Crystal  Space group  System  Theory  Mean F–Si distance (defect F to 2 Si neighbours) [angstrom]
4H-SiC  P63mc  F on C's site next to Sc on Si's site, 4H polytype, charge +1, Cs symmetry  PBEsol at r2SCAN's lattice  1.898